Calculated properties

* orthorhombic GaNaBr4 in Pnma: r²SCAN+rVV10 main component Vzz of the EFG tensor at Na -0.41 ×10²¹ V/m², asymmetry parameter η of the Na EFG tensor 0.76, Na NQCC (absolute value) 1.04 MHz, highest zero-field quadrupole resonance frequency of the Na nuclei 0.567 MHz, main component Vzz of the EFG tensor at Ga -1.83 ×10²¹ V/m², asymmetry parameter η of the Ga EFG tensor 0.91
* monoclinic CrMnS4 in C2/m: r²SCAN+rVV10 ε2 at 3 eV excluding the intraband (Drude) term 11, ε2 at 5 eV excluding the intraband (Drude) term 6.9
* LiCeEuSe3 in Cmcm: r²SCAN+rVV10 E(VB) − E(VB−1) in the spin channel of the valence-band maximum 0.00 eV, separation of the valence-band edges of the two spin channels 1.84 eV
* monoclinic Re2NaO2F6 in C2/m: r²SCAN formation energy per atom -2.3 eV/atom
* La2MnTiO6 in P21/c: r²SCAN+U CBM effective mass 4.40 m_0
* orthorhombic Ca2SiTe4 in Pnma: r²SCAN+rVV10 density of states effective mass for electrons 1.5 m_0, 300 K effective density of conduction-band states NC 4.4e+19 cm^-3, spacing of the two lowest CBs 0.07 eV, hole eff. mass 1.1 m_0, hole DOS effective mass 1.7 m_0, effective density of states for holes at T = 300 K 5.6e+19 cm^-3
* triclinic Al13Pd2 in P-1: r²SCAN average volume per atom 16 Å3/atom
* tetragonal Cu3ScY2 in P4/mmm: r²SCAN volume-normalised absorption cross-section of a small spherical particle in water over 400–700 nm 29 μm²/μm³, volume-normalised absorption cross-section of a small spherical particle in water over 700–1350 nm 6.9 μm²/μm³
* Zr3Ir2PdZnGa2 in Amm2: r²SCAN calculated E_gap with SO coupling 0.00 eV
* tetragonal VCs4S4 in P42/nmc: r²SCAN+rVV10 shifted to the HSE06 gap real part of the refractive index at 589 nm with the electric field perpendicular to c 2.10, index of refraction for c-polarized light (589 nm) 1.98
* terlinguaite (Hg2OCl): r²SCAN+rVV10 main component Vzz of the EFG tensor at O -12.0 ×10²¹ V/m², asymmetry parameter η of the O EFG tensor 0.39, O NQCC (absolute value) 7.45 MHz, highest zero-field quadrupole resonance frequency of the O nuclei 2.17 MHz, main component Vzz of the EFG tensor at Cl 12.4 ×10²¹ V/m², asymmetry parameter η of the Cl EFG tensor 0.39
* monoclinic PaPr2Rb2Se6 in C2/m: HSE06 (remark: 4f levels left out) calculated smallest direct band-gap energy Eg,dir 2.03 eV
* monoclinic InAu6Hf2 in C2/m: r²SCAN mean imaginary dielectric constant ε₂ due to interband transitions at wavelengths of 800 to 2500 nm 33
* rhombohedral La8Te4SeS3 in R-3m: r²SCAN+rVV10 optical reflectivity R at 450 nm 19 %, optical reflectivity R at 550 nm 16 %, optical reflectivity R at 633 nm 33 %, optical reflectivity R at 650 nm 40 %
* orthorhombic AlGa2Pt2NiZr3 in Amm2: r²SCAN 4d orbital population per Zr atom (occupied states) 3.0, occupied Zr 4d band center relative to the Fermi level -2.85 eV, 3d orbital population per Ni atom (occupied states) 8.8, occupied Ni 3d band center relative to the Fermi level -2.42 eV, 5d orbital population per Pt atom (occupied states) 8.8, occupied Pt 5d band center relative to the Fermi level -4.35 eV
* C15H13NO in Cc: r²SCAN+rVV10 average QTAIM charge of C 0.10 e, average QTAIM charge of H 0.09 e, average QTAIM charge of O -1.27 e, average QTAIM charge of N -1.34 e